{"compound": "wurtzite GaN", "space_group": "P6_3mc", "system": "manganese substitutional on gallium adjacent to an aluminum substitutional on gallium (Mn_Ga–Al_Ga), charge -1, spin 5/2, about C1 symmetry, nucleus: Ga with 4 N at 1.90 to 1.96 Å, 3.18 Å from the atom with the most spin", "method": "HSE06 hybrid DFT", "remark": "the isotropic part lacks core polarization", "A_iso(⁶⁹Ga) [MHz]": 8.62, "⁶⁹Ga anisotropic hyperfine parameter b (A∥ = a + 2b) [MHz]": 0.55}